Tc2O2F3 (C2/c) by r2SCAN shifted to the HSE06 gap → n(589 nm) at 34° from c 2.76, refractive index along the b axis at 589 nm 3.48, refractive index at 589 nm for light polarized at 16° to a 3.25
Sr2Pt3InAl4 (P-4m2) by DFT-r2SCAN → cell volume per atom 20.6 A^3/atom
BaVS3 (Cc) by DFT-r2SCAN → G-modulus 19.4 GPa, E-modulus 49.4 GPa, ν 0.27, volumetric mass density 3.98 g/cm3, modulus of hydrostatic compression 34.4 GPa, AU 1.1 [lab value: BaVS3 (hexagonal, P63/mmc): density = 4.28 g/cm³ (X-ray diffraction)]
GaAl2 (Fddd) by DFT-r2SCAN → cell volume per atom 16.5 A^3/atom
Ca8MgN4 (I4/m) by DFT-r2SCAN → formation energy -0.78 eV/atom
MgFeGe (Pnma) by DFT-r2SCAN → formation energy -0.10 eV/atom
Sc3Zn2Al (P4/mmm) by DFT-r2SCAN → ⟨V_Bader⟩(Sc) 12.4 Å3, ⟨V_Bader⟩(Zn) 24.3 Å3, ⟨V_Bader⟩(Al) 26.6 Å3
Tl3Tm2ScS6 (C2/m) by DFT-r2SCAN (remark: 4f levels left out) → energy above the convex hull 4 meV per atom, volumetric mass density 6.66 g/cm3, formation energy with SOC -1.650 eV/atom
Ba2BiAt (R-3m) by r2SCAN shifted to the HSE06 gap with spin–orbit coupling → calculated offset of the absorption onset above the band gap 0.22 eV, optical absorption edge at 10 μm⁻¹ (direct transitions only) 1.74 eV, α_dir(589 nm) 17 per μm, ideal solar conversion efficiency of a 0.5 micron thick PV cell without phonon-assisted absorption 24.5 %
VMnRuZn (F-43m) by DFT-r2SCAN → interband part of Im ε(ω) at a photon energy of 0.5 eV 58, interband part of Im ε(ω) at a photon energy of 0.75 eV 42, interband part of Im ε(ω) at a photon energy of 1 eV 39, interband part of Im ε(ω) at a photon energy of 1.25 eV 33, interband part of Im ε(ω) at a photon energy of 1.5 eV 22, interband part of Im ε(ω) at a photon energy of 2 eV 22
EuAl2Br8 (P2/c) by r2SCAN+rVV10 → conduction-band effective mass at 2° from the c axis 0.31 m₀, electron mass parallel to the b-axis 0.46 m₀, me* (2° from a*) 0.99 m₀
CaLa2Ag9 (R-3m) by DFT-r2SCAN → real permittivity ε′ at 633 nm -13, imaginary part of the dielectric function at 633 nm 13
RhGa2Sn (Cmcm) by DFT-r2SCAN → plasma energy ħω_p 4.64 eV, root-mean-square Fermi velocity 7.09 ×10⁵ m/s, electrical resistivity times electron MFP 16.7 ×10⁻¹⁶ Ω m², lowest Drude plasma frequency 4.06 eV, largest intraband plasma frequency 5.54 eV, ρλ product along the best axis 11.8 ×10⁻¹⁶ Ω m²
SrMgF4 (P2_1) by DFT-r2SCAN → bandgap (r2SCAN, SOC not included) 7.72 eV
Sr2CuF6 (I4/mmm) by DFT-HSE06 → largest unsigned sphere-projected magnetic moment among copper sites 0.81 μ_B
CaGe3Cl8 (Cm) by r2SCAN+rVV10 → Ge 4s orbital occupancy per atom 1.9, Ge 4s-band center vs. VBM (occupied states) -6.08 eV, Ge 4p orbital occupancy per atom 1.5, Cl 3p orbital occupancy per atom 5.5, Cl 3p-band center vs. VBM (occupied states) -2.87 eV
Pd6Au5Bi (Immm) by DFT-r2SCAN → ratio of absorption cross-section to particle volume for a small sphere suspended in water at wavelengths of 400 to 700 nm 19 μm²/μm³, ratio of absorption cross-section to particle volume for a small sphere suspended in water at wavelengths of 700 to 1350 nm 4.3 μm²/μm³
WCrB (Pnma) by DFT-r2SCAN → average W Bader charge 0.64 e, average Cr Bader charge 0.56 e, average B Bader charge -1.20 e
Li2CuRhO4 (P2/m) by DFT-HSE06 → largest unsigned sphere-projected magnetic moment among copper sites 0.69 μ_B, largest unsigned sphere-projected magnetic moment among rhodium sites 0.60 μ_B
CaLa2FeO6 (C2/m) by DFT-HSE06 → calculated band gap Eg 2.22 eV
Nb3Mo2Ru (P4/mmm) by DFT-r2SCAN → R(450 nm) 57 %, R(550 nm) 64 %, R(633 nm) 65 %, R(650 nm) 66 %
MoC4O4F6 (P-1) by r2SCAN+U+rVV10 → B/G ratio 2.17, longitudinal elastic wave velocity (vl) 2.90 km s⁻¹, transverse sound velocity 1.55 km s⁻¹, vm 1.73 km s⁻¹, characteristic Debye temperature Θ 222 K, κ_min 0.62 W/mK
ZrPtZn11 (C2/m) by DFT-r2SCAN → colour parameter L* 79, a* coordinate in CIELAB color space 4, colour coordinate b* 3, colour coordinate C* (CIELAB) 5
Ca3In2Sn (Cmmm) by DFT-r2SCAN → formation energy -0.62 eV/atom